Calculated properties

HSE06 run on Mn₅Ni (space group No. 189), (101̄0) surface plane, 3.7-Å-thick slab finished: work function Φ = 4.60 eV
HSE03 run on GaO₄V (space group No. 63), (110) surface plane, 9.2-Å-thick slab finished: calculated electronic band gap = 1.54 eV
HSE06 run on InLa₂Pd₂ (space group No. 127), Pt_{Pd}, 1 out of 12 finished: ΔE_sub = -0.54 eV
HSE06 run on La₇Pt₂Te₂ (space group No. 44) finished: N(E) within ~0.4 eV of EF = 0.794 states/eV per atom
r2SCAN run on Al₅Ni₂Pt₂Si₃ (space group No. 42) finished: volume per atom = 15.2 Å³/atom
r2SCAN0 run on Ba₃O₇Sn₂ (space group No. 65) finished: calculated width of the largest electronic gap close to EF = 4.866 eV, calculated occupied-unoccupied gap = 4.866 eV
r2SCAN+SOC run on CSbTi₂ (space group No. 194), (101̄0) surface plane, 11.1-Å-thick slab (remark: doubtful: it includes the strain energy of another functional's geometry) finished: surface energy per unit area = 2.16 J m⁻²
HSE06 run on Au2InSn, (11-20) film, about 8 Å thick (on the ordered crystal's own axes), with Ag for the outermost In finished: calculated electronic band gap = 0.00 eV
r2SCAN run on F₆GaHgRb (space group No. 149), neutral Fᵢ, supercell size: 27 atoms finished: largest displacement magnitude among host-lattice atoms = 0.616 Å
r2SCAN run on CaZnSn (space group Pnma) finished: ΔHf = -0.57 eV atom⁻¹
r2SCAN+rVV10 run on Al₃Ga₃N₇Sc (space group No. 8), Ge_{Al} (site 2 of 3), 1 out of 9 finished: ΔE_sub = 4.30 eV
HISS run on Ti2GaN (space group R3m), (11-20) surface, 5.9 Å film (remark: doubtful: it includes the strain energy of another functional's geometry) finished: surface energy per unit area = 2.22 J m⁻²